Calculated properties

[r²SCAN] trigonal Fe2Co (P-3m1): magnetic moment = 2.40 Bohr magnetons per atom
[r²SCAN] rhombohedral SrBeC4 (R32): formation enthalpy = 0.19 eV/atom
[GGA-PBE] triclinic Ba3P4O13 (P-1): formation enthalpy = -2.55 eV/atom
[PBEsol+DMFT at 600 K with a fixed double counting, paramagnetic] L12 Fe3Ga, double counting: fixed, kelvin: 600: paramagnetic DMFT band gap = 0.0 eV, largest long-lived local moment along one axis in paramagnetic DMFT = 1.7 μB, largest instantaneous local magnetic moment along one axis from DMFT = 2.31 μB
[r2SCAN+rVV10] KCo3Te3 (C2/m): calculated smallest direct gap = 0.45 eV
[r²SCAN] orthorhombic antiperovskite Ca3SiO (Pnma): formation enthalpy = -1.64 eV/atom
[GGA-PBE] rhombohedral KCu4As2 (R-3m): volume = 18.5 Å³/atom
[r²SCAN] orthorhombic Ta5B3N (Cmcm): formation enthalpy = -0.86 eV/atom